When HfNb2Mo (space group Immm) is calculated with DFT (r2SCAN), the heat of formation is -0.06 eV atom⁻¹. When Y3InO6 (space group R-3) is calculated with DFT (r2SCAN), the heat of formation is -3.36 eV atom⁻¹. We ran DFT (r2SCAN) on Hf2ZrSiO8 (space group I-42m) and found that its heat of formation is -3.56 eV atom⁻¹. We ran hybrid DFT (HSE06) on Gd6WO12 (space group R-3) and found that its heat of formation is -3.33 eV atom⁻¹. Experiment gives Gd6WO12 (phase not stated) a formation enthalpy of -6410.3 kJ/mol, or -3.4968 eV/atom (298 K). When MnPdSeO6 (space group P-31c) is calculated with r2SCAN+U, the heat of formation is -1.02 eV atom⁻¹. When Y2Pt8B (space group Amm2) is calculated with DFT (r2SCAN), the heat of formation is -0.86 eV atom⁻¹. When CdWN2 (space group P63mc) is calculated with r2SCANh, the heat of formation is -0.17 eV atom⁻¹. We ran r2SCAN+rVV10 on ZnBe2Te3 (space group Cc) and found that its heat of formation is -0.48 eV atom⁻¹. When Ba3Ga3As (space group Imm2) is calculated with DFT (r2SCAN), the heat of formation is -0.73 eV atom⁻¹. We ran r2SCAN+rVV10 on LiBa4Bi3O11 (space group Amm2) and found that its heat of formation is -2.07 eV atom⁻¹. When Zr4Co2In5 (space group P2/m) is calculated with r2SCAN+rVV10, the heat of formation is -0.42 eV atom⁻¹. We ran DFT (r2SCAN) on K5Bi2Sb2 (space group C2/m) and found that its heat of formation is -0.54 eV atom⁻¹. When Ag2In2TeS3 (space group C2) is calculated with r2SCAN+rVV10, the heat of formation is -0.48 eV atom⁻¹. When L12 YbIn3 is calculated with DFT (r2SCAN), the heat of formation is -0.48 eV atom⁻¹. We ran DFT (r2SCAN) on ZrTa5C6 (space group C2/m) and found that its heat of formation is -0.75 eV atom⁻¹. We ran DFT (r2SCAN) on Ca2(O2)Cl2 (space group C2/m) and found that its heat of formation is -2.36 eV atom⁻¹.